First-principles data

CeHg3 (P63/mmc)
functional: r2SCAN meta-GGA
ρ: 12.2 g/cm³

CsPu2F6 (C2/m)
functional: r2SCAN meta-GGA
Pu-projected spin moment magnitude from a calculation with spin-orbit coupling: 4.59 μB
total m_s (with SOC): 10.70 μB per formula unit

GaTiSbO6 (P42nm)
functional: r2SCAN meta-GGA
energy separation ΔE to the next valence band: 0.37 eV

NiRhSn2 (Pnnm)
functional: r2SCAN meta-GGA
CIELAB lightness L*: 78
CIELAB a*: 3
CIE 1976 b* coordinate: 5
chroma (C*_ab): 6